With r²SCAN+rVV10, we obtain for an isolated slab with 8 metal-atom layers built from bulk ferroelectric Pca21 Hf0.5Zr0.5O2 in the (011) orientation (polar axis c, Hf and Zr in alternate planes, with 3 H2O taken up on each face and 1 × (H⁺ taken off on the positive face and H⁺ added on the negative face) per 37 Å² cell) (remark: not checked against measurements; some molecules are loosely bound and turn easily; sensitive to the arrangement of H; the k-mesh can miss a band edge) an IP (P⁻ surface) of 6.69 eV, an EA (positive polar face) of 1.39 eV and a χ (P⁻ surface) of 2.03 eV.
Calculations on a freestanding (112)-oriented tetragonal ZrO2 (P42/nmc) thin film with a thickness of 8 cation layers (indexed on a 3.6 × 3.6 × 5.2 Å cell, bare) with HSE06 on r²SCAN+rVV10 geometries (remark: not checked against measurements; it may have no barrier to the lower form; only metastable; the k-mesh can miss a band edge) yield an IP (average of both sides) of 7.05 eV and a mean of the top- and bottom-surface EAs of 1.98 eV.